HSE06 run on In2Ga2Al2AsSb5 (P1) finished: E_mix (ref. Ga4Al2AsSb5 and In4Al2AsSb5, both C2) = 8.536 meV per atom